Within optB88-vdW//rev-vdW-DF2, the formation of Mo* and Cl* from MoCl* on the Mo(321) surface with Si preadsorbed at an areal density of 16.2 nm⁻² (1.11 nm² of surface per periodic cell) (remark: the same calculation in rev-vdW-DF2 missed its lab check on clean surfaces' barriers; the surface itself rearranges; the layer rearranges into a higher form than its reference, and a lower one may exist) is found to have a reverse activation energy relative to the separately adsorbed products of 0.38 eV.